First-principles data

When anti-CdI2-type Ta2C is calculated with PET-MAD-S 1.6 (machine-learned potential), the frequency of the lowest Γ-point optical mode (negative values denote imaginary frequencies) is 108.5 cm-1. We ran PBE+D4 on BaHg in Pm-3m (+2% biaxial strain in the (001) plane) and found that its frequency of the lowest Γ-point optical mode (negative values denote imaginary frequencies) is 68.62 cm-1.